(110)-oriented MnRu4V5 surface (space group P4/mmm, No. 123), 8.3 Å film by DFT-PBEsol → work function 4.78 eV
(101)-oriented F2Ra2Te surface (space group I4/mmm, No. 139), 8.5 Å film by DFT-r2SCAN → electron affinity 0.62 eV
HfZr2Ti2N5 (space group Immm) by PET-OMat-S (machine-learned potential) → volume 11.1 Å³/atom
CeIr2Sn2 (space group P4/nmm), (100) surface, 6.6 Å film by PBEsol+SOC (remark: doubtful) → density of states within about 0.2 eV of the Fermi level 2.136 states/eV per atom, largest spin moment on one atom 0.615 μB, largest orbital moment on one atom, in size 0.813 μB
PdAuCuSn2, (11-20) film, about 9 Å thick (on the ordered crystal's own axes), with Bi for the outermost Sn by BEEF-vdW → density of states within about 0.2 eV of the Fermi level 0.398 states/eV per atom
(001)-oriented CuGeSr surface (space group P213, No. 198), 6.5 Å film by DFT-r2SCAN → work function 2.93 eV
YB6 (space group Pm-3m), (110) surface, 8.6 Å film by MACE-MPA-0 (machine-learned potential) → surface energy 2.16 J/m2
Ba2CuGa7 (space group P4mm, No. 99), point defect V_Ga^{0} (site 3 of 5), 30-atom cell by DFT-r2SCAN → density of states within about 0.4 eV of the Fermi level 0.376 states/eV per atom